Calculated properties

According to r²SCAN, a complex of Mg on the Al site and N on the O site (Mg(Al)–N(O)) in rhombohedral lanthanum aluminate [R-3c, rhombohedral] (charge +4, C1 symmetry, atom: the defect's N, with 2 O and 2 La as neighbours) has a largest wavenumber from the one-atom partial Hessian (rest of the lattice frozen) of 927 cm^-1, a ν̃_E (intermediate-stiffness axis, all other atoms fixed) of 877 cm^-1 and a ν̃_E (softest axis, all other atoms fixed) of 546 cm^-1. At the HSE06 ΔSCF on r2SCAN+rVV10 geometries level, a surface O atom (bonded to 2 Al, and to Zr of the adsorbate; 0.2 Å above the adsorbate-free surface's top heavy atom; one of 2 alike) beside intact adsorbed ZrCl4 on bare amorphous Al2O3 (coverage 0.90 per nm²) (remark: its lab check passed, but had no case like this; one small patch, and a learned potential made the glass; at best metastable, as a reacted form is lower) shows an EB(O 1s) (adsorbate-free surface E_vac = 0, calibrated to one experimental line) of 536.70 eV and an O 1s binding energy shift relative to the substrate peak of -0.13 eV. According to HSE06 ΔSCF on r2SCAN+rVV10 geometries, a surface Hf atom (bonded to 6 O, and to Cl of the adsorbate; 1.1 Å below the adsorbate-free surface's top heavy atom) beside intact adsorbed ZrCl4 on pristine monoclinic HfO2(001) (areal coverage of 0.95 per square nanometer) (remark: its lab check passed, but had no case like this; the surface is metastable, as it has a lower form; partly dissociated, with a bond stretched by over 18%; a bond of the surface opens; less sure for a transition metal in a compound) has a Hf 4f7/2 binding energy shift relative to the substrate peak of 0.17 eV. At the CCSD(T)//ωB97X-D3(BJ) level, the gas-phase dissociative ionization e⁻ + PH(NMe2) → PH + NMe2⁺ (rearranged) + 2 e⁻ (remark: not checked against measurements) shows a thermodynamic energy threshold E_thr at 0 K of 8.64 eV. According to optB86b-vdW on r2SCAN geometries, Au diffusion by exchange with a vacancy in OsAl [Pm-3m, cubic] (at an Os lattice site with a paired Os vacancy, rich limits bounded by the pure elements or by spontaneously forming vacancies, no competing compounds included) (remark: the same calculation in r2SCAN missed its lab check; an upper bound; diffusion in real samples may be far faster) has an activation energy of diffusion with equilibrium vacancies, Os-rich of 4.14 eV and an activation energy of diffusion with equilibrium vacancies, Al-rich of 3.41 eV. At the ωB97X-D3(BJ) level, gaseous AsMe2(NEt2) (name: (diethylamino)dimethylarsine) shows a minimum center–ligand bond length r(As–C) of 1.952 Å, a longest centre–ligand distance r_max(As–C) of 1.962 Å, an interatomic distance d(As-N) of 1.848 Å, a θ(C–As–C) of 96 deg, a C-As-N bond angle (min.) of 99 deg and a largest carbon–arsenic–nitrogen bond angle of 103 deg. At the r2SCAN-D4/SMD//B3LYP-D4 level, NH4⁺-assisted cleavage by F⁻ of the Ge–Si bond in a GeH2(OH)-SiH3 cluster representing SiGe in water (3 additional explicit water molecules, 1 M preassociated etchant, direct pathway without an adduct, not the lowest pathway found) (remark: this method missed its lab check; rough, as a constrained structure stands in for a saddle; ωB97M-V's barriers for Ge and SiGe are far above those from measured etch rates) shows a maximum Gibbs energy rise from the reactants or any minimum to a later transition state at 25 °C of 138.0 kJ mol⁻¹. At the ωB97M-V/SMD//B3LYP-D4 with no outer waters level, the complexation reaction [Ag(NO3)(H2O)3] + NO3⁻ → [Ag(NO3)2(H2O)2]⁻ + H2O in water (ligand, in any protonation state: nitrate) (remark: this method missed its lab check; the method's mean absolute error on like measurements is 9.3 log units) shows a base-10 logarithm of the binding constant K at 25 °C of -1.1 and a ΔrG⦵(25 °C) of 6.2 kJ mol⁻¹. According to HSE06, a Si atom (bonded to 3 O at 1.58 to 1.60 Å and 1 F at 1.68 Å; bonded to the added F; 2.0 Å into the amorphous SiO2 from the interface at the Ga face (0001) of GaN) at an O vacancy with added F (charge 0; spin moment 1 μB; 1.0 Å into the amorphous SiO2 from the interface at the Ga face (0001) of GaN) in a stack of GaN with SiO2 films on its polar faces (remark: one small model of the interface) has a ground-state intrinsic atomic orbital (IAO) charge on the silicon atom of 1.85 e. According to HSE06, a complex of a substitutional Au impurity and a Fe interstitial (Au(Si)–Fe(i)) in diamond cubic silicon (charge +1, spin 1, about Cs symmetry, nucleus: Si with 4 Si at 2.34 to 2.36 Å, 5.93 Å from the atom with the most spin) (remark: may be spin-contaminated; the isotropic part lacks core polarization) has a weakest principal silicon-29 hyperfine coupling of 4.95 MHz, a ²⁹Si principal hyperfine coupling constant (intermediate in magnitude) of 5.39 MHz and a ²⁹Si principal hyperfine coupling constant of largest magnitude of 11.5 MHz. According to optB86b-vdW on r2SCAN geometries, Sb diffusion by exchange with a vacancy in Pd2Si (palladium silicide) [P-62m, hexagonal] (on the Pd sublattice, in a pair with one Pd vacancy) (remark: the same calculation in r2SCAN missed its lab check; the whole cell distorts, so it may depend on the cell's size; an upper bound) has an extrinsic diffusion activation energy (fixed vacancy concentration) of 0.79 eV. At the PBEsol level, Mg,W co-doped antipolar orthorhombic Pbca HfO2 with 6.25% Mg and 6.25% W on the cation sites (no applied stress, one SQS realization with cell contents Hf28Mg2W2O64) (remark: not checked against measurements) shows a smallest pseudocubic lattice constant of 4.973 Å, a pseudocubic lattice parameter bpc, with apc ≤ bpc ≤ cpc of 5.036 Å and a longest cell edge in the pseudocubic setting of 5.199 Å.